| compound | system | functional | remark | result |
|---|---|---|---|---|
| P-doped CdTe (F-43m, 9.0×10²⁰ cm⁻³, 6.25% of Te sites substituted) | periodically repeated neutral impurity, at the pure host's r2SCAN+rVV10 lattice constants, SOC not included | HSE06 on r2SCAN geometries | not checked against measurements | VBM shift upon doping, with host-core alignment 0.098 eV; spectral weight retained by the valence band edge 97 %; VBM weight on P 6.2 %; dopant-induced CB edge shift (host-core reference) 0.021 eV; spectral weight retained by the conduction band edge 99 %; projection of the CBM state onto P 3.3 % |
| crystalline silicon (Fd-3m) doped to 1.5×10²¹ cm⁻³ with substitutional selenium (3.12 atomic percent) | periodic dopants in the neutral charge state, lattice vectors of the r2SCAN-relaxed undoped host, spin-orbit effects omitted | HSE06 on r2SCAN geometries | not checked against measurements; its carriers are neither clearly free nor bound | VBM shift upon doping, with host-core alignment -0.188 eV; spectral weight retained by the valence band edge 94 %; VBM weight on Se 3.5 % |
| 4H-SiC (space group P6₃mc) in which Mn replaces 2.78% of the Si atoms (1.3×10²¹ cm⁻³) | periodic supercell, dopant charge state q = 0, k site next to 4 C, undoped r2SCAN cell parameters, site point group 3m, SOC not included | TASK on r2SCAN geometries | not checked against measurements; another form is close in energy, and other methods may prefer it | VBM shift upon doping, with host-core alignment -0.110 eV; spectral weight retained by the valence band edge 82 %; VBM weight on Mn 1.7 %; difference in valence band edge energy between spin channels (minority minus majority) 0.041 eV; dopant-induced CB edge shift (host-core reference) 0.028 eV; spectral weight retained by the conduction band edge 86 % |
| Ga-doped InAs (F-43m, 5.6×10²⁰ cm⁻³, 3.12% of In sites substituted) | periodically repeated neutral impurity, at the pure host's r2SCAN+rVV10 lattice constants, SOC not included | HSE06 on r2SCAN geometries | not checked against measurements | VBM shift upon doping, with host-core alignment -0.006 eV; spectral weight retained by the valence band edge 99 %; VBM weight on Ga 0.5 %; dopant-induced CB edge shift (host-core reference) -0.031 eV; spectral weight retained by the conduction band edge 99 %; projection of the CBM state onto Ga 2.0 % |
| Mg-substituted AlSb (F-43m, Al-site dopant fraction 6.25%, dopant concentration 1.1×10²¹ cm⁻³) | periodically repeated neutral impurity, at the pure host's r2SCAN+rVV10 lattice constants, SOC not included | r2SCAN meta-GGA | not checked against measurements | VBM shift upon doping, with host-core alignment 0.100 eV; spectral weight retained by the valence band edge 96 %; VBM weight on Mg 0.7 %; dopant-induced CB edge shift (host-core reference) 0.087 eV; spectral weight retained by the conduction band edge 97 %; projection of the CBM state onto Mg 0.7 % |
| Mg-doped InSb (F-43m, 4.5×10²⁰ cm⁻³, 3.12% of In sites substituted) | periodically repeated neutral impurity, at the pure host's r2SCAN+rVV10 lattice constants, SOC not included | LAK on r2SCAN geometries | not checked against measurements | VBM shift upon doping, with host-core alignment 0.031 eV; spectral weight retained by the valence band edge 99 %; VBM weight on Mg 0.2 %; dopant-induced CB edge shift (host-core reference) 0.085 eV; spectral weight retained by the conduction band edge 96 %; projection of the CBM state onto Mg 0.3 % |
| 2H-WSe2 (space group P63/mmc) doped with 2.0×10²¹ cm⁻³ rhenium occupying 12.5% of the tungsten sites | bulk, supercell with neutral dopants, fixed undoped r2SCAN+rVV10 lattice, Wyckoff site symmetry mm2, spin-orbit coupling omitted | LAK on r2SCAN+rVV10 geometries | not checked against measurements; another form is close in energy, and other methods may prefer it; its carriers are neither clearly free nor bound | VBM shift upon doping, with host-core alignment -0.114 eV; spectral weight retained by the valence band edge 93 %; VBM weight on Re 8.0 %; difference in valence band edge energy between spin channels (minority minus majority) 0.074 eV |
| In2O3 (Ia-3) with S on 1.04% of the O sites (4.8×10²⁰ cm⁻³) | periodic array of neutral dopants, at the undoped r2SCAN lattice, no spin-orbit coupling | TASK on r2SCAN geometries | not checked against measurements | VBM shift upon doping, with host-core alignment -0.006 eV; spectral weight retained by the valence band edge 95 %; VBM weight on S 2.1 %; dopant-induced CB edge shift (host-core reference) 0.040 eV; spectral weight retained by the conduction band edge 99 %; projection of the CBM state onto S 0.6 % |
| Sb-doped GaAs (F-43m, 6.9×10²⁰ cm⁻³, 3.12% of As sites substituted) | periodic dopants in the neutral charge state, lattice vectors of the r2SCAN-relaxed undoped host, spin-orbit effects omitted | HSE06 on r2SCAN geometries | not checked against measurements | VBM shift upon doping, with host-core alignment 0.043 eV; spectral weight retained by the valence band edge 98 %; VBM weight on Sb 5.9 %; dopant-induced CB edge shift (host-core reference) 0.032 eV; spectral weight retained by the conduction band edge 94 %; projection of the CBM state onto Sb 0.6 % |
| HfS2:Re (space group P-3m1) with Re substituting 2.08% of Hf, [Re_Hf] = 3.1×10²⁰ cm⁻³ | bulk layered structure, periodically repeated neutral impurities, r2SCAN+rVV10 lattice of the pure host, spin-orbit coupling not included | r2SCAN on r2SCAN+rVV10 geometries | not checked against measurements | VBM shift upon doping, with host-core alignment 0.000 eV; spectral weight retained by the valence band edge 99 %; VBM weight on Re 0.2 %; difference in valence band edge energy between spin channels (minority minus majority) 0.006 eV |
| Ge-doped AlSb (F-43m, 2.7×10²⁰ cm⁻³, 1.56% of Sb sites substituted) | periodically repeated neutral impurity, at the pure host's r2SCAN+rVV10 lattice constants, SOC not included | LAK on r2SCAN geometries | not checked against measurements | VBM shift upon doping, with host-core alignment 0.047 eV; spectral weight retained by the valence band edge 98 %; VBM weight on Ge 2.3 %; dopant-induced CB edge shift (host-core reference) 0.024 eV; spectral weight retained by the conduction band edge 100 %; projection of the CBM state onto Ge 0.3 % |
| As-doped ZnTe (F-43m, 5.6×10²⁰ cm⁻³, 3.12% of Te sites substituted) | periodically repeated neutral impurity, at the pure host's r2SCAN+rVV10 lattice constants, SOC not included | TASK on r2SCAN geometries | not checked against measurements | VBM shift upon doping, with host-core alignment 0.068 eV; spectral weight retained by the valence band edge 97 %; VBM weight on As 4.2 %; dopant-induced CB edge shift (host-core reference) -0.002 eV; spectral weight retained by the conduction band edge 99 %; projection of the CBM state onto As 1.8 % |